First-principles data

Sc₂ZrPdPt₂ (C2/c, No. 15), +1% biaxial strain in the (001) plane / HSE / volume 18.9 Å³ per atom